Calculated properties

formula  symmetry  functional  remark  PBE0 band gap [eV]
ilmenite-type ZnSiO$_3$  R$\bar{3}$  PBE0  -  6.70
Rb$_2$ErCl$_5$  Pnma  PBE0  4f levels left out  7.01
NaGa(CN$_2$)$_2$  Pnma  PBE0  -  5.52